ScCu2Ga2 [#71]; DFT (r2SCAN); bulk modulus 107 GPa
RbNpO4 [#14], 237Np Mössbauer parameters; DFT (r2SCAN); isomeric shift of Np referred to NpAl2 -76 mm/s; nuclear quadrupole coupling constant of neptunium 160.75 mm/s; zz component of the Np electric-field-gradient tensor in its principal axis system 82.2 ×10²¹ V/m²; η of the EFG at Np 0.49
Mg2AuInS4 [#121]; r2SCAN shifted to the HSE06 gap; refractive index for 589 nm light polarised normal to the c axis 2.58; refractive index along the c axis at 589 nm 2.45
Y3NiSi3 [C2/m]; DFT (r2SCAN); Fermi-level DOS projected onto Y 4d orbitals (per eV per Y atom) 0.80; Fermi-level DOS projected onto Ni 3d orbitals (per eV per Ni atom) 0.55; Fermi-level DOS projected onto Si 3p orbitals (per eV per Si atom) 0.27
Ag3Zn [#194]; DFT (r2SCAN); shear modulus G 23.4 GPa; E 65.3 GPa; Poisson's ratio 0.40; D_calc 9.81 g/cm³; bulk modulus −V(∂P/∂V) 105 GPa; universal anisotropic index 1.1
NbCuZnGa [Pmmm]; DFT (r2SCAN); shear modulus G 81.3 GPa; E 207 GPa; Poisson's ratio 0.27; D_calc 8.33 g/cm³; bulk modulus −V(∂P/∂V) 149 GPa; universal anisotropic index 0.33
LaY3B24 [#123]; DFT (r2SCAN); La 5d orbital occupancy per atom 1.6; DOS-weighted average of E − E_F over occupied La 5d states -4.98 eV; La 4f orbital occupancy per atom 0.3; DOS-weighted average of E − E_F over occupied La 4f states -2.59 eV; Y 4d orbital occupancy per atom 1.6; DOS-weighted average of E − E_F over occupied Y 4d states -4.56 eV
YbInBr4 [#10]; r2SCAN+rVV10; total magnetic moment per atom 0.0 Bohr magnetons per atom